| crystal | space group | functional | result |
|---|---|---|---|
| orthorhombic Ni$_5$Sc$_6$ | Immm, No. 71 | r²SCAN | shear modulus μ 40.1 GPa; modulus of elasticity in tension 106 GPa; Poisson's ratio ν 0.32; D$_{calc}$ 5.08 g/cc; K 99.0 GPa; elastic anisotropy index Aᵁ 0.17 |
| CuSe6F2 | P-1 | r²SCAN+rVV10 shifted to the HSE06 gap | calculated energy difference ΔE (absorption onset minus band gap) 0.15 eV; energy at which direct absorption first reaches 10 per micrometre 1.92 eV; linear absorption coefficient (direct transitions, 589 nm) 11 per μm; ideal solar cell efficiency η (thickness L = 0.5 μm, direct absorption) 25.1 % |
| Co5PdS8 | F-43m | r²SCAN | shortest Co–S distance 2.23 Å; shortest Pd–S distance 2.31 Å |
| orthorhombic Eu$_5$In$_2$Sb$_6$ | Pbam, No. 55 | r²SCAN+rVV10 | optical absorption per unit volume of a small spherical particle in water between 400 and 700 nm 8.2 μm²/μm³; optical absorption per unit volume of a small spherical particle in water between 700 and 1350 nm 3.6 μm²/μm³ |
| trigonal Ba$_2$NiSn$_6$ | P-3m1, No. 164 | r²SCAN | imaginary part of the dielectric constant due to interband transitions at 3 eV 16; imaginary part of the dielectric constant due to interband transitions at 5 eV 6.2 |
| hexagonal ordered Ba$_{0.5}$Sr$_{0.5}$Cu | P6$_3$mc, No. 186 | r²SCAN+rVV10 | Sr NQCC (absolute value) 3.16 MHz; Sr NQR frequency ν$_{NQR}$ (highest line) 0.527 MHz |
| Eu2I3Br | P3m1 | r²SCAN+rVV10 | total magnetic moment per atom 2.33 μ_B/atom |
| orthorhombic Al$_5$Ru$_6$Zn | Immm, No. 71 | r²SCAN | imaginary part of the dielectric constant due to interband transitions at 0.5 eV 84; imaginary part of the dielectric constant due to interband transitions at 0.75 eV 25; imaginary part of the dielectric constant due to interband transitions at 1 eV 10; imaginary part of the dielectric constant due to interband transitions at 1.25 eV 4.8; imaginary part of the dielectric constant due to interband transitions at 1.5 eV 2.6; imaginary part of the dielectric constant due to interband transitions at 2 eV 2.8 |